First-principles data

Task: estimate the r2SCAN result for indium (I4/mmm, tetragonal) (bct, sheared along [1-11] on (011), all other stress components zero) (remark: in r2SCAN the structure is unstable, or nearly so, even before it's strained; so low a stress is rough, and there may be a later peak).
Answer: Cauchy shear stress τ under 7.9% shear deformation 0.21 GPa, Cauchy shear stress τ under 8.8% shear deformation 0.19 GPa and Cauchy shear stress τ under 10.5% shear deformation 0.03 GPa

Q: What does LAK on r2SCAN geometries give for hexagonal AlN (P63mc) with Ge substituting for 6.25% of the Al atoms (3.0×10²¹ cm⁻³) (neutral dopants in a periodic supercell, undoped r2SCAN lattice parameters, without SOC) (remark: not checked against measurements; its carriers are neither clearly free nor bound)?
A: The calculated mean energy of the majority-spin Ge s level in the gap above the valence band edge is 4.91 eV, the calculated bottom of the majority-spin germanium s level in the gap above the valence band edge is 4.61 eV, the calculated upper edge of the majority-spin Ge s in-gap level relative to the VBM is 5.27 eV, the occupation of the in-gap Ge s level in the majority-spin channel is 76 % and the Ge weight of the majority-spin Ge s gap level is 36 %.

Q: What does r2SCAN+rVV10 give for initially bare GaN(10-10), after adsorbing 1.0 HBr per nm² (0.99 nm² cell)?
A: The mean Bader charge before modification of surface N bonded to 1 H of the added atoms is -1.59 e, the ⟨q_Bader⟩ after modification, surface N coordinated by 1 added H is -1.49 e, the initial mean bond distance to back-bonded Ga neighbours, intact bonds, for surface N that takes up 1 added H is 1.858 Å and the final mean length of surviving N–Ga back bonds at surface N coordinated by 1 added H is 1.941 Å.

Task: estimate the LAK on r2SCAN geometries result for an In atom (with a share of the trapped electrons; neighbours O at 2.16, 2.23, 2.25, 2.41 and 2.43 Å; nearest metal Zn at 2.91 Å; 1.75 Å from the defect) at an O vacancy holding one H (charge -1; as H on metal; the missing O was bonded to 3 In; nearest metals In at 1.7 Å, In at 1.7 Å, In at 2.2 Å, Zn at 3.1 Å and Zn at 3.3 Å) in amorphous InGaZnO4 of low density (4.75 g/cm³) (remark: such values missed their lab check, which had only other elements; a learned potential made the glass; it may ionize in a larger cell; metals trap two of the electrons, and in HSE06 such forms are almost never as stable as charge +1).
Answer: QCC C_Q for In-115 186 MHz and quadrupolar asymmetry parameter ηQ 0.47